Computed values

- C₂SiTi in P3m1: DFT-PBEsol ΔH_f -0.1 eV/atom